DFT results

Task: estimate the r²SCAN+rVV10 result for ZrCl4 adsorbed on fluorinated rutile SnO2(110) with 4.7 terminal and 4.7 bridging F per nm² (coverage 0.78 per nm², intact) (remark: partly dissociated, with a bond stretched by over 18%; a bond of the surface opens).
Answer: d_min(Cl_ads-Sn_surf) 2.38 Å, d_min(Zr_ads-F_surf) 2.10 Å and maximum change in Zr–Cl bond length upon adsorption 0.539 Å